CuAl2-type iron digermanide, Li-for-Fe substitution, 1 of 8 replaced / DFT (PBEsol) / density of states within about 0.4 eV of the Fermi level: 0.548 states/eV per atom / spin polarisation near the Fermi level: -20.08 % / net spin moment of the cell: 6.046 μB / largest spin moment on one atom: 1.383 μB